Simulation summary

Compound  Symmetry  Theory  Lowest q = 0 optical phonon frequency ν_opt (minus sign if imaginary) [cm⁻¹]
AgPO3  R-3  PET-OMat-S (machine-learned potential)  83.29